Calculations on ordered Ga<sub>0.5</sub>Al<sub>0.5</sub>N (space group P3m1, No. 156) (P3m1 order with 50% unlike pairs) with HSE06 (remark: doubtful: it includes the strain energy of another functional's geometry) yield an E<sub>rel</sub> (reference: P3m1 ordering, 33% unlike pairs) of 0.607 meV per atom.